Computed values

crystal  case  theory  result
gaseous AlH3(OMe2)  name: (dimethyl ether)trihydridoaluminium  ωB97X-D3(BJ)  Al-H distance (center to ligand) 1.599 Å; Al-O distance 1.981 Å; smallest H-Al-H angle 117 degrees; largest H-Al-H angle 119 degrees; smallest H-Al-O angle 98 degrees; largest H-Al-O angle 99 degrees
initial complex of SiH2Cl2 with AlCl3 on the gas-phase ligand-exchange pathway to SiHCl3 + AlHCl2  singlet spin state  ωB97X-D3(BJ)  Al-H distance (bond that the reaction forms) 3.27 Å; Al-H Mayer bond order (bond that the reaction forms) 0.00